- Li2TaSbO6 (C2/m): PBE+U minimum optical phonon frequency ω_min at the Γ point (imaginary modes negative) 18.30 cm-1